Simulation summary

1. (11-20) I2 Rb1 Tl1 surface (R3m, no. 160), 14.7 Å film: HSE06 surface formation energy 0.1 J/m^2
2. Ag4 Ga3 Mg1 Sr2 (P-4m2, no. 115), neutral vacant Ga site (4-fold site), 30-atom cell: r2SCAN+D3(BJ)-ATM electronic density of states near the Fermi level (within about 0.4 eV) 0.474 states/eV per atom
3. (100) Co2 Pt1 surface (Pnma, no. 62), 5.1 Å film: PBEsol+SOC WF 4.8 eV
4. Rb1 S2 Se1 (P1, no. 1): PBEsol atomic volume 29 Å³/atom